DFT results

Within DFT-r2SCAN, a neutral chromium vacancy (VCr) in Cr1 Cu1 S2 (space group R3m) (relative to the pure elements, supercell of 28 atoms) (remark: doubtful: it includes the strain energy of another functional's geometry) is found to have a defect formation enthalpy ΔH$_{f}$ of 3.17 eV. Within N12, a silicon dopant on a nitrogen site (SiN) (site 6 of 8) in N6 Zn1 (space group C2) (substituted fraction x = 1/48) (remark: doubtful) is found to have a calculated largest spacing between adjacent energy levels near the Fermi level of 1.685 eV. The (10-10) surface plane of In1 Ni1 Y1 (space group P-62m) (6.4 Å thick film) was studied in DFT-HSE06, where its calculated bandgap energy equals 0.00 eV. Within PBEsol+DMFT, Mn substituting for Ni (site 1 of 2) in CsNiF3 (space group R3m) (1 in 6) is found to have a largest long-lived d-shell local moment in the paramagnetic state of 4.893 μB and a max. instantaneous d moment of 4.903 μB. Within DFT (LDA), a tin dopant on a tantalum site (SnTa) (site 1 of 2) in C5 Mo1 Ta2 Zr2 (space group Cm) (substituted fraction x = 1/6) is found to have a density of electronic states g(E) within roughly 0.4 eV on either side of the Fermi level of 0.334 states/eV per atom. The (11-20) surface plane of Be2 Hf1 (space group P6/mmm) (11.3 Å thick film) was studied in DFT-HSE06, where its calculated bandgap energy equals 0.00 eV. The (0001) surface plane of Pd2 Sn1 Ti2 (space group R-3m) (4.7 Å thick film) was studied in r2SCAN+SOC, where its electron work function equals 4.26 eV. Pd1 Pt1 Sc1 Zr1 (space group F-43m) was studied in DFT-PBEsol (remark: without LO-TO splitting), where its highest-frequency Γ mode without LO–TO splitting equals 221 1/cm. SrZn2Al6 (space group P4/mmm) was studied in DFT-HSE06 (remark: doubtful), where its density of electronic states g(E) within roughly 0.4 eV on either side of the Fermi level equals 0.347 states/eV per atom. Sc3 Sn2 Zn4 (space group P-62m) was studied in DFT-PBEsol, where its mean atomic volume equals 18.5 A^3/atom. Within MACE-MPA-0 (machine-learned potential), a neutral phosphorus antisite on the gallium site (PGa) (site 4 of 6) in As4 Ga6 In1 P3 (space group R3m) (relative to the pure elements, supercell of 42 atoms) is found to have a defect formation enthalpy ΔH$_{f}$ of 1.92 eV. Within r2SCAN+D3(BJ)-ATM, a carbon dopant on a nitrogen site (CN) in N1 Ti2 (space group P-3m1) (substituted fraction x = 1/9) is found to have a density of electronic states g(E) within roughly 0.4 eV on either side of the Fermi level of 0.758 states/eV per atom. Within DFT-r2SCAN, O substituting for N (site 1 of 2) in Al4N3P (space group Cmc21) (1 in 18) is found to have a calculated HOMO-LUMO gap of 0.913 eV. Within SevenNet-l3i5 (machine-learned potential), a neutral oxygen vacancy (VO) (site 4 of 7) in Ba1 Cu1 O7 P2 (space group P-1) (relative to the pure elements, supercell of 44 atoms) is found to have a defect formation enthalpy ΔH$_{f}$ of 3.96 eV. Pd3CuZn (space group Cmcm) was studied in MACE-MPA-0 (machine-learned potential), where its mean atomic volume equals 14.4 A^3/atom. The (1 1 0) surface plane of Fe2 Nb1 V1 (space group P4/mmm) (5.9 Å thick film) was studied in DFT-r2SCAN (remark: doubtful), where its electron work function equals 4.36 eV. A sheet of SnGeS3 (space group P21/c) (1 layer) was studied in DFT-r2SCAN, where its ionization potential (IP) equals 5.84 eV. A phosphorus dopant on a nitrogen site (PN) (site 3 of 5) in Al1 As3 Ga7 N5 (space group P1) (substituted fraction x = 1/10) was studied in DFT-r2SCAN, where its density of electronic states g(E) within roughly 0.4 eV on either side of the Fermi level equals 0.067 states/eV per atom. The (0 0 1) surface plane of Ga1 Nb1 (space group I4$_{1}$/amd) (9.8 Å thick film) was studied in TM, where its calculated bandgap energy equals 0.00 eV. The (11-20) surface plane of C1 F2 Y2 (space group P-3m1) (5.4 Å thick film) was studied in DFT-HSE06, where its calculated E$_{g}$ (direct) equals 1.152 eV. The (110) surface of Bi2OSF2 (space group Pmc21) (6.9 Å film) was studied in DFT-r2SCAN, where its electron affinity (EA) equals 3.61 eV. The (1 1 0) surface plane of Cs1 F1 I1 (space group I4/mmm) (9.3 Å thick film) was studied in mBEEF, where its calculated E$_{g}$ (direct) equals 2.868 eV. Within r2SCAN+rVV10, a 2D sheet of Ga2 Se1 Te1 (space group Pnma) (2 monolayers) is found to have a hole eff. mass (directional harmonic avg.) of 2.171 m0. Within DFT-PBEsol, a (11-20) film of In2Ga2P3As (about 10 Å thick (on the ordered crystal's own axes), with Sb for the outermost As) is found to have an average nearest-neighbour interatomic distance of 2.430 Å, a height difference Δz between the highest and lowest atoms of 9.504 Å and a distance from a substituted site to the nearest host atom in the film of 2.611 Å.